r2SCAN predicts that a V_N defect in the TiN(111)–m-HfO2(001)–TiN(111) sandwich (at a depth of 1.1 Å into the electrode from interface 1, bonded to 6 Ti, 6.3×10¹³ cm⁻²) (remark: one site in one model; not checked against measurements) has a formation energy at the metal gate Fermi level, chemical potential from N2 molecules of 3.65 eV.